Task: estimate the r2SCAN on HSE06 geometries result for As on Si's site next to Zn on Si's site in diamond cubic Si in Fd-3m (charge +1, spin 1, about C3v symmetry, nucleus: Si with 4 Si at 2.33 to 2.36 Å, 3.86 Å from the atom with the most spin, mean of 3 alike) (remark: the ground state is unsure; probably depends on the cell's size).
Answer: net spin within the atom's Voronoi cell 0.011 electrons

Q: What does HISS give for germanium dangling bond with two Ge neighbors and one O neighbor, near the interface between Ge(001) and Al<sub>2</sub>O<sub>3</sub> (0.9 Å into the Ge from interface 1, the upper (001) face of Ge against Al2O3, total charge +1, reaction: Ge-H + H in a bond of the channel → bare Ge + H2) (remark: one path at one site in one model; the bonds that change differ from those named; not checked against measurements)?
A: The forward activation energy is 1.07 eV.

Q: What does transition-state theory on rev-vdW-DF2//r2SCAN+rVV10 give for AsH3 adsorbed on methylated amorphous SiO2 (a model of SiOCH), with 2.8 Si-CH3 and 1.4 OH per nm² (1.45 nm² cell, gas at 10 Pa) (remark: not checked against measurements; one patch of a glass that a learned potential made; the slab may have a lower form)?
A: The log10 of the equilibrium fractional coverage by the intact molecule at 250 °C, ignoring reactions is -7.6.

Task: estimate the LAK on r2SCAN geometries result for a Zn atom (neighbours O at 1.94, 1.97, 1.97 and 2.15 Å; nearest metal Ga at 2.73 Å; 2.83 Å from the defect) at an O vacancy (charge +1; the missing O was bonded to 1 In, 1 Ga and 2 Zn; nearest metals Zn at 1.8 Å, Zn at 1.9 Å, Ga at 2.3 Å, In at 2.5 Å and Zn at 2.8 Å) in a-InGaZnO (In:Ga:Zn = 1:3:6) (remark: a learned potential made the glass; this form is never the stable one in HSE06).
Answer: s-projected atomic spin population (PAW sphere) -0.002 electrons, on-site p spin magnetisation within the PAW radius 0.000 electrons and local d spin magnetization in the PAW sphere 0.007 electrons

Task: estimate the DFT (r2SCAN) result for Hf migration by the interstitial mechanism in 4H-SiC in P63mc (path: the lowest for long-range travel within one plane, charge +4) (remark: not checked against measurements).
Answer: E<sub>m</sub> 2.38 eV

Q: What does optB88-vdW//r2SCAN+rVV10 give for (cyclopentadienyl)tris(dimethylamido)zirconium adsorbed on a full inhibitor layer of aniline (bound by aniline → C6H6N* + ½ H2; 2.0 per nm²) on bare tungsten(110) (1.48 nm² surface unit cell) (remark: not checked against measurements; its electronic state is in doubt)?
A: The molecular E<sub>ads</sub>, negative for exothermic adsorption is -1.23 eV.

Q: What does DD-RSH-CAM give for a W interstitial (W<sub>i</sub>) in B-Ta<sub>2</sub>O<sub>5</sub>?
A: The W–O nearest-neighbour bond length for charge 0 is 2.07 angstrom.

Q: What does DFT-LDA give for wurtzite AlN with In on 33.3% of the cation sites ((0001) film at +2% biaxial strain, one quasi-random Al32In16N48 cell, uniform polarization reversal through the layered hexagonal structure) (remark: not checked against measurements)?
A: The switching barrier E<sub>b</sub> is 379.6 meV per formula unit, the energy difference between the reversed and initial states at fixed dopant positions is -0.2 meV per formula unit and the spontaneous polarization P<sub>s</sub> (half the switched charge along c) is 118.6 μC cm⁻².

Q: What does DFT (r2SCAN) give for an In atom (neighbours O at 2.09, 2.14, 2.18, 2.19, 2.28 and 2.35 Å; nearest metal Ga at 3.02 Å; 5.27 Å from the defect) at an O vacancy (charge +1; the missing O was bonded to 3 In; nearest metals In at 2.0 Å, In at 2.1 Å, In at 2.5 Å, Ga at 3.4 Å and In at 3.4 Å) in amorphous In-Ga-O with In:Ga = 1:1 (remark: not checked against measurements; a learned potential made the glass; this method's Ga and In couplings were 30 to 70% too small in two measured radicals; the isotropic part lacks core polarization; this form is never the stable one in HSE06)?
A: The ¹¹⁵In Fermi contact hyperfine coupling is 39.5 MHz, the ¹¹⁵In A-tensor principal value (smallest by absolute value) is 38.7 MHz, the ¹¹⁵In hyperfine coupling tensor principal component (intermediate in magnitude) is 38.9 MHz and the principal hyperfine parameter A<sub>ii</sub> of ¹¹⁵In (largest in magnitude) is 41.0 MHz.

Task: estimate the optB86b-vdW on r2SCAN geometries result for dissolved Cu in TiC in Fm-3m (rich limits set by the pure elements or spontaneous vacancies, ignoring other compounds) (remark: the same calculation in r2SCAN missed its lab check).
Answer: Q (V_C mechanism, equilibrium, Ti-rich, from the most stable site) 2.62 eV and equilibrium activation energy for diffusion by the C vacancy mechanism, relative to its most stable site (C-rich limit) 3.48 eV

Q: What does HISS give for Ir on In's site in zinc-blende InP in F-43m (net spin 1 μB at charge +1 and 2 μB at charge 0) (remark: the spin is unsure)?
A: The mass-weighted displacement ΔQ between charge states +1 and 0 is 2.60 amu^½ Å and the ΔR<sub>max</sub> between charge states +1 and 0 is 0.12 angstrom.

Task: estimate the HSE06 on r2SCAN geometries result for an O atom (bonded to 1 In and 2 Ga; 2.72 Å from the defect) at interstitial H (charge -1; as H on metal; nearest metals Ga at 1.5 Å, Ga at 3.0 Å, In at 3.0 Å, Ga at 3.1 Å and Ga at 3.2 Å) in amorphous In-Ga oxide (In:Ga = 3:1) (remark: such values missed their lab check; a learned potential made the glass; usually not the lowest form at this charge).
Answer: ¹⁷O quadrupole coupling C_Q (eQV_zz/h) 4.45 MHz